Computed values

MoO2Cl2 adsorbed on a full inhibitor layer of benzotriazole (bound by benzotriazole + NH2* → C6H4N3* + NH3; 3.4 per nm²) on amorphous Si₃N₄ with 4.3×10¹⁴ cm⁻² NH₂ and 4.3×10¹⁴ cm⁻² NH (1.16 nm² periodic slab, gas held at 10 Pa) was studied in transition-state theory on optB88-vdW//r²SCAN+rVV10 (remark: not checked against measurements; one patch of a glass that a learned potential made; the slab has a lower form; with estimated vibrations), where its log10 θeq of the intact molecule at 400 °C, neglecting reactions equals -7.1.

polar orthorhombic (Pca21) HfO2 with Gd on 6.25% of the cation sites and compensating vacancies on 1.56% of the O sites (stress-free, one quasi-random Hf30Gd2O63 cell) was studied in DFT-LDA (remark: not checked against measurements), where its orientationally averaged ε∞ equals 5.11.

Within DD-PBE0, F-doped amorphous Ga-Zn-O (one F_O, Ga:Zn = 1:1) (O site originally coordinated by Ga (1.79 Å) and two Zn (1.90 and 1.95 Å)) (remark: a learned potential made the glass; not checked against measurements; one site in one model; includes a lasting rearrangement of the glass) is found to have a charge-state transition level (−/+) under the CBM of 0.17 eV.

oxygen-vacancy–nitrogen complex near the amorphous SiO₂/amorphous InGaZnO₄ interface (model no. 2) (in the amorphous SiO₂, 0.4 Å away from interface 1) was studied in HISS (remark: one site in one model; includes a wider rearrangement of the stack; not checked against measurements), where its energy gain on capture of a free N atom (positive if bound) without change of the charge state +1 equals 3.57 eV, its energy gain on capture of a free N atom (positive if bound) without change of the charge state 0 equals 3.95 eV, its binding energy Eb referenced to an isolated N atom, positive for a bound state, for the Fermi level at the valence band maximum of amorphous InGaZnO₄ equals 1.32 eV, its N binding energy with EF at midgap of a-InGaZnO₄ (free-atom reference, positive = bound) equals 3.29 eV and its N binding energy with EF at the conduction band edge of a-InGaZnO₄ (free-atom reference, positive = bound) equals 5.53 eV.

Within B3LYP-D4/C-PCM, the first transition state in the aqueous cleavage of the Ge-H bond of GeH3-H by OH⁻ (3 further explicit waters, etchant at 1 mol/L, associative path; at this point: Ge-O forms) is found to have a length of the Ge–H bond to the leaving group of 1.643 Å, a magnitude of the imaginary vibrational frequency of 53 cm⁻¹, a d(Ge–O) of the forming bond of 2.262 Å and a ∠(incoming group···central atom–leaving group) of 178 degrees.

the aqueous oxidation of the Si-C bond of Si(OH)3-CH3 (a cluster model of a low-k organosilicate) by H2O2 with F⁻ (3 further explicit waters, etchant at 1 mol/L, its parts already together, multistep oxidation) was studied in LC-ωPBE-D3(BJ)/SMD//B3LYP-D4 (remark: this method missed its lab check), where its Gibbs energy of activation at 25 °C taken as the largest increase from the reactants or any preceding minimum equals 192.0 kJ/mol and its lg(k/s⁻¹) per bond from Eyring theory at 25 °C and c(preassociated etchant) = 1 mol/L equals -20.8.

The La_In defect in cubic InP (F4̄3m, cubic) (neutral charge state) was studied in r²SCAN + T-matrix and Boltzmann transport (remark: this method missed its lab check), where its κ_lat(300 K) at a defect concentration of 1×10¹⁷ cm⁻³ equals 62.9 W/m-K, its 300 K lattice thermal conductivity at a defect density of 1E18 cm-3 equals 55.7 W/m-K, its κph (T = 300 K, n_def = 1 × 10¹⁹ cm⁻³) equals 38.5 W/m-K, its kph (300 K, defect conc. 1e20 cm⁻³) equals 20.6 W/m-K and its phonon thermal conductivity at 300 K and a defect density of 1 × 10²¹ cm⁻³ equals 8.50 W/m-K.

Mn on Si's site in 4H-SiC (P63mc) (4H polytype, charge -1, spin 2, on the quasi-cubic site of Si, about Cs symmetry, nucleus: Mn with 4 C at 2.01 to 2.04 Å, part of the defect and with the most spin) was studied in DD-PBE0 on HSE06 geometries (remark: not checked against measurements), where its manganese-55 quadrupolar coupling constant equals 85.0 MHz.

A C atom (in C4H12NSi; bonded to 3 H and N; one of 2 alike) of reacted SiMe3(NMe2) (split into C4H12NSi (on Al and N) and CH3 (on Al)) on clean (101̄0)-oriented AlN surface (coverage 1.08 × 10¹⁴ cm⁻²) was studied in PBEsol ΔSCF on r²SCAN+rVV10 geometries (remark: not checked against measurements; other products may be lower), where its C 1s binding energy shift vs. C bound to 3 H and N in gas-phase DMATMS equals -0.06 eV.

the scandium–lanthanum neutral-atom pair in isolation (lowest state found, E(AB) − E(A) − E(B)) was studied in scalar-relativistic PBE0 (remark: not checked against measurements), where its energy relative to the separated atoms at R = 2.2 Å equals -0.872 eV and its energy relative to the separated atoms at R = 2.4 Å equals -1.281 eV.

Within ωB97M-V//ωB97X-D3(BJ), Te(SH)⁻ formation through loss of neutral SH in DEA to gaseous Te(SH)₂ (remark: not checked against measurements) is found to have a thermodynamic threshold (T = 0 K) of 0.15 eV.

Si on Ru's site in amorphous Ru70Ta30 (mean over sites) was studied in DFT (r2SCAN) (remark: a learned potential made the glass), where its net Bader charge of Si equals 0.17 e, its volume assigned to silicon by Bader partitioning of the charge density equals 12.1 Å3, its μ(Si) equals 0.0 μB and its shortest interatomic distance from Si equals 2.40 Å.

the gas-phase dissociation GaH(OiPr)⁺ → GaH⁺ + OiPr was studied in ωB97M-V//ωB97X-D3(BJ) (remark: not checked against measurements), where its reaction energy for dissociation at 0 K equals 3.97 eV.

a 5-layer stack of BN in Ab Bc Cb Ac Ca stacking (sites labeled bottom to top, uppercase for anions and lowercase for cations) was studied in DFT-LDA (remark: not checked against measurements), where its calculated energy band gap equals 4.0 eV.

Within r²SCAN+rVV10, the reaction GaBr2* + F* + HBr(g) → GaBr3* + HF(g) at a top Ga atom (originally bonded to 3 F and 2 O) on fluorinated β-Ga2O3(010), with 11.6 F per nm² (1.37 nm² cell) (remark: not checked against measurements; a state may be metastable; the surface is metastable, as it has a lower form) is found to have a reaction energy of the ligand's uptake of 0.39 eV.

The reaction O-H* + SiH4 → O-SiH3* + H2 on amorphous HfO₂ surface bearing 6.7 OH groups per nm² (1.19 nm² periodic slab, gas held at 10 Pa) was studied in transition-state theory on HSE06-D3(BJ)//r²SCAN+rVV10 (remark: r2SCAN+rVV10 missed its lab check on sticking probabilities; one patch of a glass that a learned potential made), where its Arrhenius activation energy for reaction from the adsorbed state (250 °C) equals 0.83 eV, its log10 of the forward rate constant from the adsorbed state (s⁻¹) at 250 °C equals 3.2, its lg(k_rev/s⁻¹), T = 250 °C equals 1.4 and its decadic logarithm of the reaction probability per incident molecule at 250 °C equals -7.3.